DFT results

HSE03 gives LaAlRu<sub>2</sub>O<sub>6</sub> (R3) a calculated band gap of 1.15 eV.
DFT-PBEsol predicts that RuCo<sub>3</sub> (P4/mmm) (on the lattice of FeCo3) has a density of states within about 0.2 eV of the Fermi level of 1.407 states/eV per atom, a spin polarisation near the Fermi level of -44.27 % and a largest spin moment on one atom of 1.698 μB.
DFT-PBEsol predicts that YRu (P6<sub>3</sub>/mmc) has a density of states within about 0.2 eV of the Fermi level of 0.411 states/eV per atom, a mean Fermi velocity of 6.761 10⁵ m/s, a shear modulus (Hill average) of 40.58 GPa, a Young's modulus (Hill average) of 108.2 GPa, an energy relative to the CsCl type structure of 49.26 meV/atom and a Poisson's ratio (Hill average) of 0.333.
TASK gives BaSrCl<sub>4</sub> (P4/mmm) (+2.4% biaxial strain in the (110) plane) a hole mass (harmonic mean over directions) of 1.237 m_e.
DFT-HSE06 predicts that ScZrCoSi<sub>2</sub> (C2/m) has a density of states within about 0.2 eV of the Fermi level of 0.269 states/eV per atom.
DFT-HSE06 predicts that Li<sub>2</sub>HgGeS<sub>2</sub>Se<sub>2</sub> (Fmm2) (-1% biaxial strain in the (001) plane) has a longest distance from S to its first shell of neighbours of 2.604 Å and a strain normal to the (001) plane of 1.212 %.
DFT-PBEsol predicts that ZrNb3Si2 (Fmm2) has a density of states within about 0.2 eV of the Fermi level of 0.666 states/eV per atom.
DFT-HSE06 gives Sr<sub>2</sub>Au<sub>4</sub>AgSn<sub>3</sub> (P-4m2) a volume of 24.7 Å³/atom.